Simulation summary

Crystal	Case	Functional	Remark	Result
clean Cu(111)	bis(N,N'-diisopropylacetamidinato)cobalt adsorbed, 1.48 nm² surface unit cell	transition-state theory on r²SCAN+rVV10	a lower, reacted state exists; the adsorbed molecule has a nearly broken bond	Arrhenius activation energy of molecular desorption at 250 °C 2.02 eV; log10 of the pre-exponential factor for molecular desorption in s⁻¹ at 250 °C 23.2; log10 k$_{des}$ (k$_{des}$ in s⁻¹) for desorption of the intact molecule at 150 °C -0.9; log10 k$_{des}$ (k$_{des}$ in s⁻¹) for desorption of the intact molecule at 250 °C 3.7; log10 k$_{des}$ (k$_{des}$ in s⁻¹) for desorption of the intact molecule at 350 °C 6.8; log10 k$_{des}$ (k$_{des}$ in s⁻¹) for desorption of the intact molecule at 450 °C 9.0
fluorine-functionalized amorphous HfO$_{2}$ at a coverage of 6.7 F/nm²	reaction [C2H6N]* + MoCl5 → Cl* + [C2H6N]MoCl4 at a full inhibitor layer of (dimethylamino)trimethylsilane (bound by SiMe3(NMe2) + F* → C2H6N* + SiC3H9F; 2.5 per nm²), 1.19 nm² surface unit cell	HSE06-D3(BJ)//r²SCAN+rVV10	not checked against measurements; an unconfirmed saddle; one patch of a glass that a learned potential made; the slab has a lower form	transition-state energy relative to the separated reactants -0.81 eV; reaction barrier from the adsorbed state 0.41 eV
a-SiO$_{2}$ with an OH site density of 4.1 sites/nm²	reaction [C2H3O2]* + Mo(PhEt)2 → [C2H3O2]Mo(PhEt)* + PhEt (Mo(PhEt)2 = bis(ethylbenzene)molybdenum) at a full inhibitor layer of acetic acid (bound by AcOH + OH* → C2H3O2* + H2O; 3.4 per nm²), less one molecule per cell,, 1.45 nm² supercell, gas pressure 10 Pa	transition-state theory on optB88-vdW//r²SCAN+rVV10	not checked against measurements; a structure isn't fully relaxed; from a constrained structure, not a true saddle; one patch of a glass that a learned potential made; the constraint may raise the top; the products lie above the transition state; the separated products may be too high; the slab has a lower form; with estimated vibrations	log₁₀ of the net reaction rate per surface site (s⁻¹) at 150 °C, side reactions ignored -11.5; log₁₀ of the net reaction rate per surface site (s⁻¹) at 250 °C, side reactions ignored -8.7; log₁₀ of the net reaction rate per surface site (s⁻¹) at 350 °C, side reactions ignored -7.3
a-Si$_{3}$N$_{4}$ with 4.3 NH$_{2}$/nm² and 4.3 NH/nm²	reaction C2H5S2* + H* → ethanedithiol at a full inhibitor layer of 1,2-ethanedithiol (bound by ethanedithiol + NH2* → C2H5S2* + NH3; 3.4 per nm²), 1.16 nm² surface unit cell	HSE06-D3(BJ)//r²SCAN+rVV10	r2SCAN+rVV10 missed its lab check on layers' densities and losses; its edge-sharing tetrahedra may be unusually reactive; one patch of a glass that a learned potential made; the adsorbed product is no minimum; the reference surface relaxed to a lower form; the slab has a lower form	heat of reaction at the DFT energy level (ΔE), to adsorbed products 3.08 eV; energy of desorption of the volatile product 0.67 eV
bare TiN(100)	H2 adsorbed on a full inhibitor layer of ethanethiol (bound by EtSH → C2H5S* + ½ H2; 5.0 per nm²), 1.78 nm² cell	r²SCAN+rVV10	-	minimum H(molecule)–Ti(surface) distance 2.09 angstrom; maximum H-H bond elongation in the molecule upon adsorption 4 %; Bader charge of the adsorbate -0.02 e
clean W(110)	TaCl5 adsorbed on a full inhibitor layer of butanethiol (bound by BuSH → C4H9S* + ½ H2; 6.1 per nm²), less one molecule per cell,, 1.48 nm² surface unit cell	r²SCAN+rVV10	not checked against measurements; it binds more strongly between the inhibitors; the adsorbed precursor is ionized, so this holds only at about one per cell; the reference layer relaxed to a lower form	molecular adsorption energy (negative if bound) -1.00 eV
Ru(0001) surface covered by a quarter monolayer of oxygen on hcp sites in a (2×2) pattern	MoCl5 adsorbed on a full inhibitor layer of aniline (bound by aniline → C6H6N* + ½ H2; 4.0 per nm²), less one molecule per cell,, 1.76 nm² surface unit cell	optB88-vdW//r²SCAN+rVV10	not checked against measurements	molecular adsorption energy (negative if bound) -3.08 eV
native oxide of molybdenum, modeled as amorphous MoO$_{3}$ with 4.1 OH per nm²	reaction Ru(EtCp)2 → C14H17Ru* + H* (by C-H scission; Ru(EtCp)2 = bis(ethylcyclopentadienyl)ruthenium) at a full inhibitor layer of bis(dimethylamino)dimethylsilane (bound by SiMe2(NMe2)2 + H* → SiC4H12N* + C2H7N; 2.0 per nm²), 1.46 nm² supercell, gas pressure 10 Pa	transition-state theory on optB88-vdW//r²SCAN+rVV10	not checked against measurements; a structure isn't fully relaxed; from a constrained structure, not a true saddle; its electronic state is in doubt; one patch of a glass that a learned potential made; the product can fall back, so it assumes a further step that takes 1 s; with estimated vibrations	log₁₀ of the net reaction rate per surface site (s⁻¹) at 150 °C, side reactions ignored -11.2; log₁₀ of the net reaction rate per surface site (s⁻¹) at 250 °C, side reactions ignored -9.9; log₁₀ of the net reaction rate per surface site (s⁻¹) at 350 °C, side reactions ignored -10.5
clean Co(0001)	reaction RuCp2 → C10H9Ru* + H* (by C-H scission; RuCp2 = bis(cyclopentadienyl)ruthenium), 0.84 nm² supercell, gas pressure 10 Pa	transition-state theory on r²SCAN+rVV10	this method missed its lab check on sticking probabilities; a higher saddle may lie on the way; crowded by its periodic images; the adsorbed molecule has a nearly broken bond; with estimated vibrations	Arrhenius activation energy of the reaction from the adsorbed state at 250 °C 0.81 eV; log10 of the prefactor of the reaction from the adsorbed state in s⁻¹ at 250 °C 11.6; lg(k/s⁻¹) for the reaction starting from the adsorbed state, 250 °C 3.8
a-Al$_{2}$O$_{3}$ with an OH site density of 7.2 sites/nm²	reaction SiH3Cl → SiH3* + Cl* (with one of the surface's OH pulled off it and onto the Si in the product's settled form, so that the unit has no bond to the surface), 1.11 nm² surface unit cell	r²SCAN+rVV10	this method missed its lab check on barriers; a lower path may exist; includes a surface proton's move; one patch of a glass that a learned potential made; the slab has a lower form	reaction barrier from the adsorbed state 1.24 eV